Computed values

CaAg2Ge2 (I4/mmm) (compare: mixture) was studied in LDA against the same mixture relaxed again, where its LDA decomposition energy (compound minus competing-phase mixture) equals -38 meV per atom.
Within DFT-r2SCAN, ZrMg2O4 (P4322, no. 95) is found to have a ΔEf of -3.2 eV atom⁻¹.
GaNiLa (P21/c, no. 14) was studied in DFT-r2SCAN, where its compression modulus equals 65 GPa.
Within DFT-r2SCAN, FeNbB (P-62m, no. 189) is found to have a max. atomic moment of 1.82 Bohr magnetons, a magnetization of 0.13 T, an unsigned degree of spin polarisation at EF of 28 % and an energy gain of the FM state over the most stable alternative spin configuration of -129 meV per magnetic atom.
Within DFT-r2SCAN, a (211) slab of GaPtTi6 (Pm-3, no. 200) is found to have an E_surf of 2.0 J m-2.
MgCl6 (P-1, no. 2) was studied in DFT-r2SCAN, where its ΔEf equals -0.9 eV atom⁻¹.
BiInLi2 (Fm-3m, no. 225) was studied in r2SCAN+rVV10, where its theoretical density equals 6.46 g/cm³, its energy above the lowest-energy combination of other phases equals 33 meV per atom, its cohesive energy per atom equals 2.50 eV atom⁻¹ and its total density of states (TDOS) at EF equals 0.05 per eV per atom.
Within AFQMC on cohesion (against r2SCAN), fluorite CdF2 is found to have an AFQMC correction to the cohesive energy of -0.01 eV atom⁻¹.
SrMg2P2O8 (P-3, no. 147) was studied in DFT-r2SCAN, where its ΔEf equals -2.9 eV atom⁻¹.
Ag4LiF5 (P3m1, no. 156) was studied in DFT-HSE06, where its computed electronic band gap equals 0.3 eV.
Within DFT-r2SCAN, Zn2PBr (I-42d) is found to have a theoretical density of 4.28 g/cm³, an energy above the lowest-energy combination of other phases of 2 meV per atom and a cohesive energy per atom of 2.49 eV atom⁻¹.
Bi2Se3O10 (C2/c, no. 15) was studied in GW (G0W0@r2SCAN), where its computed electronic band gap equals 6.0 eV.